With r²SCAN, we obtain for Au₃P₁₁ [Cm, #8] an elastic constant (C44) of 50.3 GPa, an elastic constant (C55) of 39.2 GPa, an elastic constant (C66) of 35.0 GPa, an elastic constant (C15) of 14.0 GPa, an elastic constant (C25) of -0.3 GPa and an elastic constant (C35) of -0.1 GPa.